DFT results

With r2SCAN+rVV10 with HSE06 band edges, we obtain for Cr on Zn's site in MgZnSe2 (P-4m2) (an ordered alloy) (remark: a charge may not be stable; this method missed its lab check) an upper limit of the stable charge-state range of 2 e.